Calculated properties

| Crystal | Space group | System | Method | Remark | Electron affinity [eV] | observed |
|---|---|---|---|---|---|---|
| BaTeO3 | P21/m | (001) slab, d_slab = 20.3 Å | PBEsol | - | 2.7 | - |
| ZnO | - | (110) film, about 10 Å thick, with Mg for the outermost Zn | PBE | - | 3.8 | - |
| wurtzite CdSe | - | (10-10) slab, d_slab = 3.8 Å | WC | - | 3.9 | CdSe (P63mc): electron affinity 4.95 eV (approximate value) |
| 4H-CdI2 | - | nanosheet, 1 monolayer | HSE06@PBE | - | 3.6 | - |
| Ge | - | (111) slab, H-terminated 6.7 Å slab | PBE | - | 4.1 | - |
| InAl2As2Sb | Imm2 | (100) slab, d_slab = 8.4 Å | PBEsol | - | 4.1 | - |
| PtS | - | film with its surfaces parallel to the (101) planes, approximately 9 Å thick | SCAN | - | 5.0 | - |
| Cd4ZnS2Se3 | Imm2 | (100) surface, 6.2 Å film | optB88-vdW | - | 4.1 | - |
| InAl4Sb5 | R3m | (11-20) surface, 4.5 Å film | r2SCAN | - | 3.7 | - |
| YScN2 | P4/nmm | (100) slab, d_slab = 10.1 Å | PBE | - | 2.4 | - |
| SnPtSe4 | P2/m | nanosheet, 1 monolayer | LDA | - | 4.9 | - |
| GeBi2Te4 | - | nanosheet, in-plane strain εxx = εyy = +1% | RPBE | - | 4.2 | - |
| chalcopyrite MgSiN2 | I-42d | (110) slab, d_slab = 4.9 Å | PBEsol | - | 3.0 | - |
| Ga2AlAs3 | Imm2 | (010) slab, d_slab = 18.1 Å | HSE06@PBE | - | 3.9 | - |
| fluorite-type SrF2 | - | (111) slab, d_slab = 16.6 Å | PBE | - | 1.3 | - |
| wurtzite CuCl | - | (10-10) slab, d_slab = 13.2 Å | HSEsol | - | 4.1 | - |
| Ge4NF4Cl | Cm | sheet, 2 layers | HSE06@PBE | doubtful | 2.0 | - |
| ordered K0.5Na0.5H | P4/mmm | (110) slab, d_slab = 7.7 Å | HSE06 | - | 0.6 | - |
| ordered Hg0.5Zn0.5Se0.5Te0.5 | P3m1 | (11-20) slab, d_slab = 8.6 Å | HSE03 | - | 4.2 | - |
| alpha-HfNBr | - | nanosheet, 2 ML | optB88-vdW | - | 4.1 | - |
| Ga3AsSb2 | I-4m2 | (100) slab, d_slab = 8.5 Å | PBEsol | - | 4.2 | - |
| GaN | - | (110) film, about 8 Å thick, with In for the outermost Ga | PBE | - | 4.7 | - |
| InAl2P2As | P3m1 | (11-20) slab, d_slab = 8.0 Å | PBEsol | - | 4.2 | - |
| 1T-SnS2 | - | nanosheet, 4 ML | LDA | - | 5.4 | SnS2 (P-3m1): electron affinity 4.16 eV (single crystal, 300 K, slight surface contamination, possible band bending, XPS and IPES) |